DFT results

compound; method; remark; result
YB2 on Si(111); r2SCAN with HSE06 band edges; this method failed its lab check; "n-SBH 0.40 eV; p-SBH 0.72 eV"
AlSb(110)/cubic CdSe(110) heterointerface; r2SCAN+rVV10 with HSE06 band edges; -; VBO (AlSb relative to CdSe) 1.17 eV
Mo(110) on Ga2O3(01−12) (corundum structure); r2SCAN+rVV10; the interface didn't stay intact; vertical distance across the interface 1.34 Å
YPt3(100) on a NiB(010) substrate; r2SCAN+rVV10; -; "ideal work of separation 4.59 J/m^2; shortest distance across the interface 2.15 Å; Φ(YPt3) − Φ(NiB) 0.17 eV"
a-Al0.8Ti0.2O1.6/4H-SiC interface; r2SCAN with hybrid band edges; a learned potential made the glass; hole barrier height 2.744 eV
BAs(001) covered by CuZn; r²SCAN; -; specific interfacial energy 0.97 J/m^2
I4/mmm Rb2HgO2(001) on F-43m BAs(110); r2SCAN+rVV10; -; "ideal work of separation 0.26 J/m^2; shortest distance across the interface 3.47 Å; interface dipole barrier -1.93 eV"
Cmcm ZrSi2(001) on R3m ZrCl2(0001); r2SCAN+rVV10; -; "shortest distance across the interface 3.29 Å; interface dipole barrier 0.49 eV"
PtGe(001)/FeS2(100); r2SCAN+rVV10 with HSE06 band edges; this method failed a lab check: a barrier's change between two metals on one substrate; "n-SBH 0.66 eV; p-SBH 1.58 eV"
Ia-3 Dy2O3(110) on Pca21 ZrO2(110); r2SCAN+rVV10; -; "ideal work of separation 3.25 J/m^2; shortest distance across the interface 2.09 Å; interface dipole barrier -1.10 eV"
Ge4As2Te7(0001)/SrF2(111) heterointerface; r2SCAN+rVV10 with HSE06 band edges; -; VBO (Ge4As2Te7 relative to SrF2) 4.85 eV
ZrS2(0001) on a Sr2Si(001) substrate; r2SCAN+rVV10; -; "ideal work of separation 1.13 J/m^2; shortest distance across the interface 2.83 Å; interface dipole barrier 2.99 eV"